First-principles data

rhombohedral zinc selenide (R3m, rhombohedral), (11-20)-oriented surface, d_slab = 4.0 Å / LDA / electron affinity: 3.27 eV; vs experiment: ZnSe (F-43m): electron affinity = 4.09 eV (300 K)
monoclinic Ca2PtLi (Cm, monoclinic) / r2SCAN-L / theoretical band gap: 0.00 eV
monoclinic Sb2Sc2Se3Te3 (Cm, monoclinic) / PET-OMAD-S+D3(BJ) (machine-learned potential) / volume: 25.4 Å³/atom
MgGaAlSe2TeS (P1) / HSE06 / shear modulus (Hill average): 19.69 GPa / Young's modulus (Hill average): 52.04 GPa / energy of mixing from MgGaAlSe2Te2 and MgGaAlSe2S2 in the C2 structure: 8.753 meV/atom / Poisson's ratio (Hill average): 0.321 / longitudinal speed of sound in a polycrystal: 4.356 km/s / transverse speed of sound in a polycrystal: 2.235 km/s